DFT results

SevenNet-l3i5 (machine-learned potential) gives TiRu4NiAl2 (R-3m) a lowest q = 0 optical phonon frequency ν_opt (minus sign if imaginary) of 107.3 cm^-1.
WC gives Au2ZnSiS4 (I-4) a lowest q = 0 optical phonon frequency ν_opt (minus sign if imaginary) of -34.72 cm^-1.